{"formula": "polar orthorhombic (Pca21) ZrO2", "case": "(001) film, -1% epitaxial strain", "xc": "r2SCAN+rVV10", "average Bader charge of Zr [e]": 2.69, "average Bader charge of O [e]": -1.34}